{"compound": "Ca2CuIrO6", "space_group": "C2/m", "method": "r²SCAN", "elastic constant C46 [GPa]": -3.8}
{"compound": "Ca2CuGa", "space_group": "P21/m", "method": "r²SCAN", "elastic constant C46 [GPa]": 4.0}
{"compound": "AgO4Te", "space_group": "Pca2_1", "method": "r²SCAN", "elastic constant C11 [GPa]": 183, "elastic constant C12 [GPa]": 83.6, "elastic constant C13 [GPa]": 51.1, "elastic constant C22 [GPa]": 176, "elastic constant C23 [GPa]": 72.3, "elastic constant C33 [GPa]": 169}
{"compound": "Pt3W", "space_group": "Pmmn", "method": "r²SCAN", "elastic constant C44 [GPa]": 130, "elastic constant C55 [GPa]": 91.6, "elastic constant C66 [GPa]": 69.8}
{"compound": "C10H19Br2N3", "space_group": "P21", "method": "r2SCAN+rVV10", "elastic constant C46 [GPa]": -0.3}
{"compound": "GaMgNd", "space_group": "P-62m", "method": "r²SCAN", "elastic constant C11 [GPa]": 106, "elastic constant C12 [GPa]": 29.2, "elastic constant C13 [GPa]": 39.5, "elastic constant C33 [GPa]": 104, "elastic constant C44 [GPa]": 59.9}
{"compound": "CuS4TaV", "space_group": "Imma", "method": "r²SCAN", "elastic constant C44 [GPa]": 40.6, "elastic constant C55 [GPa]": 43.6, "elastic constant C66 [GPa]": 35.1}
{"compound": "MgNiPdO4", "space_group": "Imma", "method": "r2SCAN+U", "elastic constant C44 [GPa]": 79.0, "elastic constant C55 [GPa]": 70.5, "elastic constant C66 [GPa]": 35.0}
{"compound": "CrF6InSn", "space_group": "P3m1", "method": "r2SCAN+U+rVV10", "elastic constant C11 [GPa]": 63.4, "elastic constant C12 [GPa]": 38.6, "elastic constant C13 [GPa]": 13.1, "elastic constant C33 [GPa]": 20.0, "elastic constant C44 [GPa]": 16.4, "elastic constant C14 [GPa]": 2.0}
{"compound": "CuSO3", "space_group": "C2/m", "method": "r2SCAN+rVV10", "elastic constant C46 [GPa]": 4.6}
{"compound": "MgPd4Zn8", "space_group": "I4/mmm", "method": "r²SCAN", "elastic constant C11 [GPa]": 188, "elastic constant C12 [GPa]": 59.5, "elastic constant C13 [GPa]": 77.9, "elastic constant C33 [GPa]": 188, "elastic constant C44 [GPa]": 36.6, "elastic constant C66 [GPa]": 15.6}
{"compound": "C18H12O14Yb2", "space_group": "P-1", "method": "r2SCAN+rVV10", "elastic constant C45 [GPa]": -4.4, "elastic constant C46 [GPa]": 1.4, "elastic constant C56 [GPa]": -1.5}
{"compound": "AuCa2Ge", "space_group": "P2_1/m", "method": "r²SCAN", "elastic constant C44 [GPa]": 32.7, "elastic constant C55 [GPa]": 22.3, "elastic constant C66 [GPa]": 28.9, "elastic constant C15 [GPa]": -5.4, "elastic constant C25 [GPa]": -0.9, "elastic constant C35 [GPa]": -3.4}
{"compound": "C28H16Cu2F8N2O10", "space_group": "P-1", "method": "r2SCAN+rVV10", "elastic constant C45 [GPa]": -1.9, "elastic constant C46 [GPa]": 7.3, "elastic constant C56 [GPa]": -0.7}
{"compound": "LaOSbZn", "space_group": "P4/nmm", "method": "r²SCAN", "elastic constant C11 [GPa]": 150, "elastic constant C12 [GPa]": 32.6, "elastic constant C13 [GPa]": 40.7, "elastic constant C33 [GPa]": 84.4, "elastic constant C44 [GPa]": 14.9, "elastic constant C66 [GPa]": 35.7}
{"compound": "Co3Fe4Ir", "space_group": "P4/mmm", "method": "r²SCAN", "elastic constant C11 [GPa]": 372, "elastic constant C12 [GPa]": 82.9, "elastic constant C13 [GPa]": 164, "elastic constant C33 [GPa]": 301, "elastic constant C44 [GPa]": 144, "elastic constant C66 [GPa]": 65.8}
{"compound": "C30H22Br8Cd2N4O12", "space_group": "P-1", "method": "r2SCAN+rVV10", "elastic constant C11 [GPa]": 25.3, "elastic constant C12 [GPa]": 14.3, "elastic constant C13 [GPa]": 12.5, "elastic constant C22 [GPa]": 40.4, "elastic constant C23 [GPa]": 16.8, "elastic constant C33 [GPa]": 72.8}
{"compound": "Sc3GeN", "space_group": "Pm-3m", "method": "r²SCAN", "elastic constant C11 [GPa]": 257, "elastic constant C12 [GPa]": 55.3, "elastic constant C44 [GPa]": 79.2}
{"compound": "IrPd2Zr3", "space_group": "Cmmm", "method": "r²SCAN", "elastic constant C44 [GPa]": 22.2, "elastic constant C55 [GPa]": 50.2, "elastic constant C66 [GPa]": 13.8}
{"compound": "FeIrO5", "space_group": "P-1", "method": "r2SCAN+U", "elastic constant C45 [GPa]": -2.5, "elastic constant C46 [GPa]": 0.5, "elastic constant C56 [GPa]": -28.6}
{"compound": "Ca6LaSr", "space_group": "C2/m", "method": "r²SCAN", "elastic constant C46 [GPa]": -0.5}
{"compound": "4H-barium rhodate", "method": "r²SCAN", "elastic constant C11 [GPa]": 195, "elastic constant C12 [GPa]": 85.5, "elastic constant C13 [GPa]": 76.4, "elastic constant C33 [GPa]": 239, "elastic constant C44 [GPa]": 43.6}
{"compound": "C10H13NO2S", "space_group": "P-1", "method": "r2SCAN+rVV10", "elastic constant C45 [GPa]": -1.3, "elastic constant C46 [GPa]": 4.2, "elastic constant C56 [GPa]": -0.3}
{"compound": "Ba3Zn3Ga2", "space_group": "Cmcm", "method": "r²SCAN", "elastic constant C11 [GPa]": 55.2, "elastic constant C12 [GPa]": 15.7, "elastic constant C13 [GPa]": 24.1, "elastic constant C22 [GPa]": 40.9, "elastic constant C23 [GPa]": 17.3, "elastic constant C33 [GPa]": 43.3}
{"compound": "MnPd7", "space_group": "Fm-3m", "method": "r²SCAN", "elastic constant C11 [GPa]": 222, "elastic constant C12 [GPa]": 152, "elastic constant C44 [GPa]": 80.1}
{"compound": "Nb2V5W4", "space_group": "P-1", "method": "r²SCAN", "elastic constant C24 [GPa]": 1.1, "elastic constant C25 [GPa]": 14.9, "elastic constant C26 [GPa]": 10.9, "elastic constant C34 [GPa]": -1.6, "elastic constant C35 [GPa]": -18.0, "elastic constant C36 [GPa]": -14.1}
{"compound": "Heusler Ag2LiSn", "space_group": "Fm-3m", "method": "r²SCAN", "elastic constant C11 [GPa]": 75.6, "elastic constant C12 [GPa]": 66.1, "elastic constant C44 [GPa]": 42.4}
{"compound": "AgNi4Ta", "space_group": "F-43m", "method": "r²SCAN", "elastic constant C11 [GPa]": 341, "elastic constant C12 [GPa]": 168, "elastic constant C44 [GPa]": 117}
{"compound": "SeTa2", "space_group": "C2/m", "method": "r²SCAN", "elastic constant C11 [GPa]": 222, "elastic constant C12 [GPa]": 95.2, "elastic constant C13 [GPa]": 95.4, "elastic constant C22 [GPa]": 252, "elastic constant C23 [GPa]": 101, "elastic constant C33 [GPa]": 235}
{"compound": "NaCuPO4", "space_group": "P21/c", "method": "r²SCAN", "elastic constant C44 [GPa]": 46.5, "elastic constant C55 [GPa]": 46.5, "elastic constant C66 [GPa]": 61.2, "elastic constant C15 [GPa]": -34.2, "elastic constant C25 [GPa]": -11.1, "elastic constant C35 [GPa]": -15.9}
{"compound": "CoMgP", "space_group": "Pnma", "method": "r²SCAN", "elastic constant C44 [GPa]": 94.0, "elastic constant C55 [GPa]": 82.3, "elastic constant C66 [GPa]": 64.0}
{"compound": "AgMnTe2", "space_group": "P21/m", "method": "r2SCAN+rVV10", "elastic constant C46 [GPa]": -5.9}